r2SCAN run on ZrRh₄Ga₃ in R3̄m, ε_biax = +1% in the (0001) plane finished: lattice strain Δd/d0 of the (0001) planes = -0.935 %
r2SCAN+D3(BJ) run on 1T-platinum diselenide, ε_biax = +1.5% in the (0001) plane finished: lattice strain Δd/d0 of the (0001) planes = -3.439 %
r2SCAN run on HfW₄Si₃C₈ in P3m1, ε_biax = -1.5% in the (0001) plane finished: lattice strain Δd/d0 of the (0001) planes = 0.971 %
r2SCAN+D3(BJ) run on HfSn₄Se₁₀ in P3̄m1, ε_biax = -0.5% in the (0001) plane finished: lattice strain Δd/d0 of the (0001) planes = 0.371 %
r2SCAN run on GeSi₄C₂ in R3m, ε_biax = +1% in the (0001) plane finished: lattice strain Δd/d0 of the (0001) planes = -0.492 %
r2SCAN+D3(BJ) run on VMoS₂Se₂ in R3m, ε_biax = -2.4% in the (0001) plane finished: lattice strain Δd/d0 of the (0001) planes = 1.246 %
PBEsol run on Ni5Cu in P-6m2, -0.75% biaxial strain in the (0001) plane finished: lattice strain Δd/d0 of the (0001) planes = 0.516 %
r2SCAN+rVV10 run on ordered ZrSe₁.₂Te₀.₈ in P3̄m1, ε_biax = +1% in the (0001) plane finished: lattice strain Δd/d0 of the (0001) planes = -0.606 %